DFT results

DD-PBE0 on HSE06 geometries gives Nb on Hf's site next to Si on Hf's site in monoclinic HfO2 in P21/c (charge -2, spin 1/2, about C1 symmetry, nucleus: Nb with 7 O at 2.09 to 2.30 Å, part of the defect and with the most spin) (remark: transition-metal guests' couplings missed their lab check; may be spin-contaminated; the orbital term is left out, and may be large) a dipolar ⁹³Nb hyperfine coupling T (A∥ = A_iso + 2T) of 56.2 MHz.
r2SCAN on HSE06 geometries gives Nb replacing Ga in GaN (charge +1, spin 1/2, about C1 symmetry, nucleus: Nb with 4 N at 1.98 to 2.05 Å, part of the defect and with the most spin) (remark: transition-metal guests' couplings missed their lab check; the orbital term is left out, and may be large; in a test radical the isotropic part was over 25% off the all-electron value) a dipolar ⁹³Nb hyperfine coupling T (A∥ = A_iso + 2T) of -79.4 MHz.